DFT results

Crystal; Space group; Case; Method; Result
Cu4MgSe2S; R-3m, No. 166; -; HSEsol; magnetic moment 0.0 μB per atom
HgWF6; R-3, No. 148; spin polarization neglected; r2SCAN+rVV10; volume 18 Å³ per atom